DFT results

MACE-MPA-0 (machine-learned potential) gives GaBPSb in R3m, no. 160 a formation energy of 0.0 eV/atom. MACE-MPA-0 (machine-learned potential) gives SnSb in P-6m2 a formation energy of 0.1 eV/atom. MACE-MPA-0 (machine-learned potential) predicts that Ru3Co in Imm2, no. 44 has a formation energy of 0.1 eV/atom. SevenNet-l3i5 (machine-learned potential) predicts that PdNiCu2Sn4 in P-3m1, no. 164 has a formation energy of -0.2 eV/atom. PBE predicts that HfMoN2 in P-6m2, no. 187 (remark: doubtful: it includes the strain energy of another functional's geometry) has a formation energy of -1.0 eV/atom. revPBE+D3(BJ) predicts that InAlS3 in P63/mmc has a formation energy of -0.9 eV/atom. r2SCAN predicts that PbSi5C5Sn in P3m1 (remark: doubtful: it includes the strain energy of another functional's geometry) has a formation energy of 0.2 eV/atom. PBEsol gives Sc3BiO6 in R-3, no. 148 (R3 chemical order, 12% hetero-pairs) a formation energy of -3.0 eV/atom. LDA predicts that Rb2BiNbO6 in Fm-3m, no. 225 (remark: doubtful: it includes the strain energy of another functional's geometry) has a formation energy of -2.1 eV/atom. RPBE gives K2Ca2Cl5Br in Cmmm (remark: doubtful: it includes the strain energy of another functional's geometry) a formation energy of -2.1 eV/atom. SevenNet-l3i5 (machine-learned potential) predicts that Sn3Si in P3m1, no. 156 has a formation energy of 0.1 eV/atom. r2SCAN predicts that rhombohedral BiAlO3 in R3c (remark: doubtful: it includes the strain energy of another functional's geometry) has a formation energy of -2.3 eV/atom. PBEsol gives TlGaAlSb3 in Imm2, no. 44 a formation energy of 0.0 eV/atom. PBE+U predicts that Cs2NiF5 in C2/m has a formation energy of -2.5 eV/atom. PET-OMat-S (machine-learned potential) predicts that FeCo3 in Pmmm, no. 47 has a formation energy of 0.0 eV/atom. SevenNet-0 (machine-learned potential) gives WMoSi4 in P2, no. 3 a formation energy of -0.5 eV/atom.